At the r2SCAN level, GeB<sub>5</sub>As<sub>4</sub> in I-4, tetragonal shows a mean atomic volume of 13.7 A^3/atom.